Simulation summary

cubic OsLu2Na (#225) was studied in r²SCAN+rVV10, where its magnetization M equals 0.0 μB per atom.
Within r2SCAN, tetragonal Ga4CoDySi (#123) (remark: 4f moments left out) is found to have a magnetization M of 0.0 μB per atom.
Within r2SCAN, rhombohedral Sn3Ti5C3 (#160) is found to have a magnetization M of 0.0 μB per atom.
Within PBE, Lu2Y2ON3 (P4/mmm) is found to have a magnetization M of 0.0 μB per atom.